Simulation summary

The reaction O-H* + Ru(cymene)(chd) → O-Ru(chd)(cymene·H)* (Ru(cymene)(chd) = (1,3-cyclohexadiene)(p-cymene)ruthenium) at a full inhibitor layer of (dimethylamino)trimethylsilane (bound by SiMe3(NMe2) + H* → SiC3H9* + C2H7N; 2.8 per nm²), less one molecule per cell, on amorphous SiO₂ film surface with an areal OH density of 4.1/nm² (1.45 nm² of surface per supercell) was studied in r²SCAN+rVV10 (remark: one patch of a glass that a learned potential made; the slab has a lower form), where its Bader charge of the reacting O atom at the transition state equals -1.45 e, its Bader charge of the reacting H atom at the transition state equals 0.40 e, its Bader charge of the reacting Ru atom at the transition state equals 0.75 e and its Bader charge of the reacting C atom at the transition state equals -0.10 e. Within PBEsol + transition-state theory with r²SCAN vibrations, the Si vacancy on Pd/Si-terminated Fe2P-type Pd2Si(0001) (ideal cut, lowest-energy termination) (remark: the same calculation in r2SCAN missed its lab check on pure metals' adatoms; the vibrations may not be converged with the k-points; the crystal distorts easily, so it may depend on the cell; may be far off, as the crystal is nearly unstable) is found to have a log10 of the defect's own diffusion coefficient in cm²/s at 300 °C of -11.1, a log10 of the surface mass-transport diffusivity δD in cm³/s at 100 °C (stoichiometric crystal) of -34.6, a log10 of the surface mass-transport diffusivity δD in cm³/s at 300 °C (stoichiometric crystal) of -25.7 and a log10 of the surface mass-transport diffusivity δD in cm³/s at 400 °C (stoichiometric crystal) of -23.1. Within HSE, a Si vacancy near the interface of SiO2 on 4H-SiC(11-20) (5.3 Å into the 4H-SiC from interface 2, at a site bonded to 4 C, Fermi level at the VBM of 4H-SiC, against Si) (remark: one site in one model; not checked against measurements) is found to have a formation energy (charge -1) of 9.37 eV, a formation energy (charge -2) of 11.76 eV, a formation energy (charge -3) of 14.61 eV and a formation energy (charge -4) of 17.92 eV. Within RPBE//rev-vdW-DF2, CHNH adsorbed on Si-terminated ZrSi2(021) (axes c < a < b) (remark: the same calculation in rev-vdW-DF2 missed its lab check) is found to have a formation energy (against CH4(g), NH3(g) and H2(g)) of 1.64 eV. Sn(OH)₃–OSn(OH)₃ + H₃O⁺(aq) (Sn–O acid hydrolysis, SnO₂ cluster model) (hydrolytic pathway, 1 M etchant, 2 added explicit waters) was studied in ωB97M-V/SMD//B3LYP-D4 (remark: this method missed its lab check; the change with temperature is unreliable; the metal has fewer neighbors than in many solids, so may react far more easily than its film; the metal may hold too few waters; ωB97M-V's barriers on metals are below measured ones; forms with a further bridge, which can be much lower, were left out), where its Gibbs energy barrier at 80 °C (largest rise from the reactants or any minimum reached first) equals 56.2 kJ/mol, its log10 of the Eyring rate per bond in s⁻¹ (80 °C, 1 mol/L of etchant) equals 4.6, its Gibbs energy barrier at 160 °C (largest rise from the reactants or any minimum reached first) equals 58.1 kJ/mol and its log10 of the Eyring rate per bond in s⁻¹ (160 °C, 1 mol/L of etchant) equals 6.0. Sb on P's site in zinc-blende InP (F-43m) (neutral, 1e20 defects/cm³, 300 K, relaxation-time approximation) was studied in PBEsol (partly with r²SCAN force constants) + T-matrix and Boltzmann transport (remark: the same calculation in r2SCAN missed its lab check), where its phonon frequency (below which 50% of the heat is carried) equals 1.1 THz and its phonon mean free path (below which 50% of the heat is carried) equals 270 nm. N on O's site in amorphous In-Ga-Zn oxide (In:Ga:Zn = 2:1:3) (at an O site originally bonded to Zn at 1.88 Å, Zn at 1.92 Å, In at 2.04 Å) was studied in HSE (remark: a learned potential made the glass; not checked against measurements, and a related check on crystals missed; a single hole may be bound too weakly; one site in one model), where its transition level below conduction band (0/-1) equals 0.15 eV and its transition level above valence band (0/-1) equals 2.11 eV. Within rev-vdW-DF2, a vacancy on an inner site of N in free-standing monolayer MoSi2N4 is found to have a most stable charge with Fermi level in mid gap of 0.00 e. VSi₂ (P6₂22, no. 180) (off-stoichiometric, +0.2 at.% Si) was studied in r²SCAN + dilute-defect thermodynamics (remark: this method missed its lab check on diffusion in compounds), where its effective activation energy at 300 °C of diffusion by the Si vacancy, formation plus migration (along c) equals 4.02 eV, its effective activation energy at 300 °C of diffusion by the Si interstitial, formation plus migration (along c) equals 4.37 eV and its effective activation energy at 300 °C of diffusion by the V interstitial, formation plus migration (along c) equals 9.03 eV. Within scalar-relativistic r²SCAN, an isolated pair of neutral Sb and Cs atoms (lowest electronic state found, the interaction energy over the bare nuclei's repulsion) (remark: not checked against measurements) is found to have a screening function (1.4 Å apart) of 0.00254, a screening function (1.5 Å apart) of 0.00192, a screening function (1.6 Å apart) of 0.00144, a screening function (1.8 Å apart) of 0.000784, a screening function (2 Å apart) of 0.000409 and a screening function (2.2 Å apart) of 0.000202. Ru(acac)3 adsorbed on W(110), with half a layer of O in threefold hollows (2×1) (coverage 0.59 per nm², intact) was studied in r²SCAN+rVV10 (remark: partly dissociated, with a bond stretched by over 18%), where its net Bader charge on the adsorbate equals -0.45 e, its work function change on adsorption equals -1.69 eV and its magnitude of the adsorbate's Hirshfeld spin moment equals 0.00 μB. grain-boundary diffusion of the Al self-interstitial atom in CsCl-type RhAl along the Σ3 (112) symmetric [11̄0] tilt boundary was studied in r²SCAN (remark: not checked against measurements; a path might leave an antisite behind), where its migration barrier (along [11-1]) equals 1.03 eV, its migration barrier in the easiest direction minus the bulk's equals 0.27 eV and its migration barrier in the easiest direction minus the bulk's, plus the segregation energy equals -2.90 eV. The reaction Si-CH3 + HF → Si-F + CH4 of one molecule with one Si-CH3 bond in OSG (SiCOH) with one methyl group per three Si atoms (modeled as Si₃₀C₁₀O₅₅H₃₀) (at the TS, single site selected for low E_TS, initial d(Si–C) = 1.84 Å, attacked Si bonded to 3 O + 1 C, leaving C to 3 H + 1 Si at θ = 110°, 111°, 112° from this bond) was studied in r²SCAN+rVV10 (remark: the glass is a bond-switching model), where its Bader charge of the attacked Si equals 3.20 e, its Bader charge of the leaving C equals -0.74 e, its Bader charge of the molecule's F equals -0.79 e and its Bader charge of the transferred H equals 0.47 e. Within PBEsol on HSE06 geometries, interstitial H (charge +1; 4.7 Å into the amorphous InGaZnO4 from the interface; nearest its centre are H at 0.0 Å, O at 1.0 Å and O at 1.7 Å) in a stack of amorphous Al₂O₃ on an amorphous InGaZnO₄ substrate (remark: atoms' shifts narrowly missed their lab check; one small model of the interface; includes a wider rearrangement of the stack) is found to have an initial-state O 1s binding-energy shift caused by the defect (one atom 2.8 Å from the defect's centre) of -0.02 eV, an initial-state O 1s binding-energy shift caused by the defect (one atom 2.9 Å from the defect's centre, the lower in value of 2 sorts there) of 0.30 eV, an initial-state O 1s binding-energy shift caused by the defect (one atom 2.9 Å from the defect's centre, the higher in value of 2 sorts there) of 0.46 eV, an initial-state Zn 2p binding-energy shift caused by the defect (one atom 3.0 Å from the defect's centre) of 0.02 eV, an initial-state O 1s binding-energy shift caused by the defect (one atom 3.2 Å from the defect's centre) of 0.11 eV and an initial-state O 1s binding-energy shift caused by the defect (one atom 3.4 Å from the defect's centre) of 0.28 eV. The reaction Hf-O + CH3OH → Hf-OCH3 + H-O of one molecule with one Hf-O bond in amorphous phase of HfO₂ (mean value for 3 representative bonds) was studied in r²SCAN+rVV10 (remark: this method missed its lab check on reaction energies; a learned potential made the glass; the search is unsure in glasses with a metal; many such bonds gave no path; at some sites the attacked bond doesn't fully break), where its reaction energy (from the free gas and the empty glass, negative if favourable) equals 3.09 eV. Within PBEsol ΔSCF on r²SCAN+rVV10 geometries, a Si atom (in C3H9Si; bonded to 3 C, and to Si of the surface) of reacted SiMe3F (split into C3H9Si (on Si) and F (on Si)) on adsorbate-free Si(100) with buckled Si-Si dimers in a p(2×2) arrangement (adsorption density 0.85 nm⁻²) (remark: its lab check passed, but had no case like this; other products may be lower) is found to have a core-level Si 2p3/2 binding energy (from the vacuum level of the adsorbate-free surface, calibrated to one measured line) of 104.82 eV and a core-level Si 2p3/2 binding-energy shift (relative to the substrate's own line) of 0.48 eV. Within binary-encounter-Bethe (BEB) theory on Hartree-Fock orbitals with an ωB97M-V threshold, gaseous SnCl2(NH3) (name: amminedichlorotin) (remark: not checked against measurements) is found to have a total electron-impact ionization cross section at 70 eV of 13.4 Å², a total electron-impact ionization cross section at 100 eV of 12.7 Å², a total electron-impact ionization cross section at 200 eV of 9.66 Å², a total electron-impact ionization cross section at 500 eV of 5.48 Å² and a total electron-impact ionization cross section at 1000 eV of 3.27 Å². Within r²SCAN+rVV10//rev-vdW-DF2, NH(ads) → H(ads) + N(ads) on Ir(111) at 5.8 nm⁻² NH precoverage (slab area 1.03 × 10⁻¹⁴ cm² per cell) (remark: not checked against measurements) is found to have a reaction energy (each species adsorbed separately) of -0.04 eV. solid Hf(thd)3(NO3) (molecular crystal, P1̄, Z = 2 (primitive cell), ordered model of the disordered structure) was studied in rev-vdW-DF2, where its density equals 1.410 g/cm³. Within r²SCAN with semicore states, a Ga atom (bonded to 4 O at 1.80 to 1.92 Å) in a-InGaZnO₄ at a low density of 5.24 g/cm³ (pristine structure from quench run 8) (remark: such values missed their lab check; a learned potential made the glass) is found to have a quadrupole coupling C_Q of ⁷¹Ga of -20.5 MHz. the reaction TaNI* → TaN* + I* on N-terminated ε-TaN(10-11) was studied in RPBE//rev-vdW-DF2 (remark: this method puts whole depositions too far uphill), where its reaction energy (each species adsorbed separately) equals 0.12 eV. Within r²SCAN + T-matrix and Boltzmann transport, an O interstitial defect in hexagonal GaN (q = +1, S = 1/2, no electron-phonon scattering, defect density 1e20 cm⁻³, orientational average) (remark: this method missed its lab check on dopants that give free carriers; the defect's scattering is probably a little low; leaves out scattering by the defect's spin or reorientation) is found to have a lattice thermal conductivity at 300 K (with only the defect's force-constant change, as if it had no mass) of 145 W/(m K). the reaction MoCl4(g) + 2/3 Al(CH3)3(g) → Mo(s) + 2/3 AlCl3(g) + 2 CH3Cl(g) was studied in rev-vdW-DF2 (remark: this method missed its lab check, putting depositions too far uphill), where its electronic reaction energy equals -1.18 eV, its reaction free energy with each gas at 1 bar (200 °C) equals -1.48 eV, its reaction free energy with each gas at 1 bar (300 °C) equals -1.55 eV and its reaction free energy with each gas at 1 bar (400 °C) equals -1.62 eV. Within HSE06 at r²SCAN's lattice, a pair made of a C substitutional on Al and a N substitutional on O in α-Al₂O₃ (R3̄c, no. 167) (C1-symmetric defect with net charge 0) is found to have a bond length C-N (at the defect) of 1.292 Å.